First-principles data

copper aluminum ditelluride (001) [I-42d] grown on CdZnTe<sub>2</sub>(001) [P-4m2] [zincblende (100)] was studied in r²SCAN+rVV10 with dielectric-dependent hybrid r²SCAN band edges (remark: not checked against measurements), where its valence band offset E<sub>v</sub>(CuAlTe<sub>2</sub>) − E<sub>v</sub>(CdZnTe<sub>2</sub>) equals 0.46 eV and its conduction band offset E<sub>c</sub>(CuAlTe<sub>2</sub>) − E<sub>c</sub>(CdZnTe<sub>2</sub>) equals 0.88 eV. R-3m Ba3Nb2O8(0001) on R-3m CdCl2(0001) was studied in r²SCAN+rVV10 with HSE06 band edges, where its valence band offset E<sub>v</sub>(Ba<sub>3</sub>Nb<sub>2</sub>O<sub>8</sub>) − E<sub>v</sub>(CdCl<sub>2</sub>) equals 3.29 eV and its conduction band offset E<sub>c</sub>(Ba<sub>3</sub>Nb<sub>2</sub>O<sub>8</sub>) − E<sub>c</sub>(CdCl<sub>2</sub>) equals 4.62 eV. Within dielectric-dependent PBE0, a film of La<sub>0.8</sub>Ta<sub>0.2</sub>O<sub>1.7</sub> on InGaAs<sub>2</sub> (remark: a learned potential made the glass; this method failed its lab check) is found to have a calculated E<sub>g</sub> of the dielectric of 5.485 eV. the vanadium–boron phosphide (001) interface was studied in r²SCAN, where its areal energy density of the interface equals 0.57 J m-2. tantalum ditelluride (20-1) [C2/m] deposited on copper tungsten sulfide (001) [I-42m] was studied in r²SCAN+rVV10 with HSE06 band edges (remark: this method failed a lab check: a barrier's change between two metals on one substrate), where its Φ<sub>Bn</sub> equals 1.00 eV and its Φ<sub>Bp</sub> equals 1.30 eV. a film of La<sub>0.8</sub>Ti<sub>0.2</sub>O<sub>1.6</sub> on InGaAs<sub>2</sub> was studied in r²SCAN with hybrid band edges (remark: a learned potential made the glass; this method failed its lab check), where its conduction band offset (CBO, La<sub>0.8</sub>Ti<sub>0.2</sub>O<sub>1.6</sub> relative to InGaAs<sub>2</sub>) equals 2.928 eV and its valence band offset (VBO, hole barrier) equals 2.005 eV. Within r²SCAN+rVV10 with HSE06 band edges, Amm2 BaTiO3(100) on P4mm PbTiO3(100) is found to have a valence band offset E<sub>v</sub>(BaTiO<sub>3</sub>) − E<sub>v</sub>(PbTiO<sub>3</sub>) of -1.09 eV and a conduction band offset E<sub>c</sub>(BaTiO<sub>3</sub>) − E<sub>c</sub>(PbTiO<sub>3</sub>) of -0.44 eV. Within r²SCAN+rVV10, gallium nitride (11-20) [P6<sub>3</sub>mc] with a magnesium aluminate (111) [Fd-3m] overlayer is found to have an interfacial work of separation of 1.96 J m-2, a shortest nearest-neighbor distance across the interface of 1.79 Å and an interface dipole potential of -1.84 eV.